DFT results

formula, system, theory, remark, "forward barrier Ea,fwd, referenced to the adsorbed reactant [eV]", TS energy vs. gas-phase reactant [eV], "transition-state energy relative to that on the clean surface, both referenced to the gas phase [eV]"
Ir(Me-amd)(CO)2* → Ir(CH3NC(CH3)NCH2)(CO)2* + H* over Ir(111) at 5.6 preadsorbed NH per nm², "1.61 nm² cell, Me-amd: N,N'-dimethylacetamidinate", rev-vdW-DF2, "this method missed its lab check on clean surfaces' barriers; the layer has a lower arrangement that the search missed; the layer rearranges into a higher form than its reference, and a lower one may exist; the search may have missed a lower arrangement of the layer", 0.84, -1.59, 1.33